Computed values

| formula | case | theory | remark | d(F–C) [angstrom] | vertical position with respect to the top non-H surface atom prior to adsorption [angstrom] |
|---|---|---|---|---|---|
| bare Pnma-NiSi(010) (shortest cell edge along b) | F atom (bonded to C; one of 3 alike) of intact adsorbed CF3, θ = 0.89 nm⁻² | r2SCAN+rVV10 | the thin slab distorts; the surface is metastable, as it has a lower form; at best metastable, as a reacted form is lower | 1.36 | 2.2 |